DFT results

amorphous HfO2 with a surface fluorine density of 6.7 nm⁻², surface F atom (bonded to 2 Hf; 1.6 Å below the surface's top heavy atom; one of 7 alike) / r2SCAN+rVV10 (remark: one small patch, and a learned potential made the glass; the surface is metastable, as it has a lower form) / length of the shortest fluorine–hafnium bond 2.09 Å / longest F–Hf bond length 2.16 Å